First-principles data

1. Sc2TiSe4 [C2/m]: DFT-r2SCAN avg. Bader vol. (Sc) 10.8 Å³, avg. Bader vol. (Ti) 11.8 Å³, avg. Bader vol. (Se) 31.3 Å³
2. ThPo2Cl2 [C2/m]: r2SCAN+rVV10 ε_2^inter(0.5 eV) 1.2, ε_2^inter(0.75 eV) 4.0, ε_2^inter(1 eV) 17, ε_2^inter(1.25 eV) 5.5, ε_2^inter(1.5 eV) 3.4, ε_2^inter(2 eV) 2.6
3. NaLi3Zn4F12 [#204]: DFT-r2SCAN asymmetry parameter η of the Zn EFG tensor 0.00, unsigned quadrupole coupling constant (QCC) of Zn 0.756 MHz, highest ν_NQR(Zn) 0.227 MHz, electric field gradient V_zz at F 7.31 ×10²¹ V/m², asymmetry parameter η of the F EFG tensor 0.44
4. Cu2GaAl [#59]: DFT-r2SCAN C_abs/V of a small sphere in water (400–700 nm) 7.2 μm²/μm³, C_abs/V of a small sphere in water (700–1350 nm) 3.1 μm²/μm³
5. Ag2Zn7Ga2 [C2/m]: DFT-r2SCAN formation energy 0.05 eV atom⁻¹
6. Sr4NiRuO8 [Cmmm]: r2SCAN+U d_NN(Ru–O) 1.92 Å, d_NN(Ni–O) 1.94 Å, d_NN(Sr–O) 2.45 Å
7. CeIrAl4Si2 [#123], 193Ir Mössbauer spectrum: DFT-r2SCAN isomer shift (IS) at the Ir site relative to Ir metal 1.01 mm/s
8. Sc12Ni6Te [#204]: DFT-r2SCAN density of states at the Fermi level 0.74 per eV per atom
9. Sc3MgAl12 [#123]: DFT-r2SCAN lightness in the CIE L*a*b* color space 86, a* (CIELAB colour) -3, colour coordinate b* 1, chroma (C*_ab) 3
10. HfTiNi2Sn2 [#6]: DFT-r2SCAN formation energy -0.62 eV atom⁻¹
11. TaCoRuIr [#47]: DFT-r2SCAN D(E_F) with spin-orbit interaction 0.66 per eV per atom, atomization energy per atom with SOC 6.54 eV atom⁻¹
12. Tl2Cr2TeSe6 [C2/m]: r2SCAN+rVV10 m_e* 0.46 m₀
13. Fe3Ni6Rh [P21/m]: DFT-r2SCAN magnetization 1.47 T, spin polarisation at the Fermi level -56 %
14. KNaTiBr6 [#149]: r2SCAN+rVV10 energy spacing of the two uppermost valence bands 0.00 eV
15. KMgAsO4·6H2O [Pmn21]: r2SCAN+rVV10 formation energy -1.37 eV atom⁻¹
16. Zn2GaV3O11 [#2]: DFT-r2SCAN d_NN(V–O) 1.63 Å, d_NN(Ga–O) 1.87 Å, d_NN(Zn–O) 1.96 Å
17. perovskite CaCrO3: r2SCAN+U shear modulus μ 108 GPa, E 274 GPa, lateral contraction ratio ν 0.26, ρ_calc 4.44 g/cc, bulk modulus of elasticity 194 GPa, universal elastic anisotropy (A_U) 0.08 [observed: bulk modulus = 189 GPa (perovskite, 298 K, high-pressure x-ray diffraction)]
18. KPbF3 [#198]: DFT-r2SCAN energy above the ground-state hull 42 meV/atom, cohesive energy 3.93 eV atom⁻¹, ρ_calc 4.87 g/cc, formation energy per atom including spin-orbit coupling -2.599 eV atom⁻¹
19. Y4CSe3 [#65]: DFT-r2SCAN formation energy -1.74 eV atom⁻¹
20. LaHfNbN3 [#11]: DFT-r2SCAN mean net atomic charge of La from Bader analysis 1.66 e, mean net atomic charge of Hf from Bader analysis 2.16 e, mean net atomic charge of Nb from Bader analysis 1.56 e, mean net atomic charge of N from Bader analysis -1.79 e
21. Y6PtTe2 [#189]: r2SCAN+rVV10 Pt magnetic moment 0.05 μB
22. Rh5Ir4Pt [#123]: DFT-r2SCAN formation energy -0.03 eV atom⁻¹
23. C11H9AgClN3S [#2]: r2SCAN+rVV10 formation energy -0.01 eV atom⁻¹
24. TaV2O6 [#38]: DFT-HSE06 calculated direct band gap 1.51 eV, calculated E_g (with SOC) 1.39 eV
25. Ca2Rh4GaAs3 [#115]: DFT-r2SCAN ε_2^inter(3 eV) 8.0, ε_2^inter(5 eV) 5.6
26. CaCu2SnS4 [#121]: DFT-r2SCAN m_e* (DOS) 0.25 m₀, conduction band effective density of states N_c at room temperature 3.2e+18 per cm³, gap to the next-higher conduction band 1.14 eV, m_h* 1.1 m₀, m_dh* 1.8 m₀, 300 K effective density of valence-band states N_V 5.9e+19 per cm³
27. Bi2In4S9 [#165]: DFT-r2SCAN shear modulus μ 24.9 GPa, E 67.3 GPa, lateral contraction ratio ν 0.35, ρ_calc 5.37 g/cc, bulk modulus of elasticity 75.7 GPa, universal elastic anisotropy (A_U) 0.06
28. Ba4Al3Si5 [#187]: DFT-r2SCAN ε_2^inter(3 eV) 12, ε_2^inter(5 eV) 8.0
29. C16H14N4O [#4]: r2SCAN+rVV10 calculated band gap E_g 4.10 eV
30. Cu2Ag3Zn7 [#10]: DFT-r2SCAN spectral extent of optical hyperbolicity 0.00 eV, average imaginary part of the interband relative permittivity (800–2500 nm) 44
31. Pt4Cu [#166]: DFT-r2SCAN calculated band gap E_g 0.00 eV
32. PdAuGa3 [#71]: DFT-r2SCAN spectral extent of optical hyperbolicity 0.00 eV, average imaginary part of the interband relative permittivity (800–2500 nm) 55